Simulation summary

1. MgTiO3 [R32]: PET-OMAD-S (machine-learned potential) softest optical mode frequency at q = 0 (negative if unstable) -213.2 cm-1
2. K3InCl6 [R-3, #148]: PET-OMAD-S (machine-learned potential) bulk modulus 16 GPa